{"compound": "NH2 on Ir(211)", "method": "rev-vdW-DF2", "shortest interfacial N–Ir bond, adsorbate N to surface Ir [Å]": 2.08, "N–H bond length in the adsorbate [Å]": 1.02}